Calculated properties

At the transition-state theory on optB88-vdW//r²SCAN+rVV10 level, the reaction O-H* + Hf(MeCp)2Me(OMe) → O-Hf(MeCp)2(OMe)* + CH4 (Hf(MeCp)2Me(OMe) = methoxo(methyl)bis(methylcyclopentadienyl)hafnium) on a-HfO₂ slab with 6.7 surface OH per nm² (1.19 nm² slab cell, gas phase at 10 Pa) (remark: r2SCAN+rVV10 missed its lab check on sticking probabilities; a lower path may exist; one patch of a glass that a learned potential made; with estimated vibrations) shows a log10 of the net turnover frequency in s⁻¹ at 150 °C, neglecting competing reactions of -0.9, a log10 of the net turnover frequency in s⁻¹ at 250 °C, neglecting competing reactions of 1.1, a log10 of the net turnover frequency in s⁻¹ at 350 °C, neglecting competing reactions of 0.6 and a log10 of the net turnover frequency in s⁻¹ at 450 °C, neglecting competing reactions of -0.2. At the CCSD(T)//PBE0-D3(BJ) level, the gas-phase reaction TaF5 → TaF4 + F shows a ΔH_298K of reaction of 584.2 kJ/mol.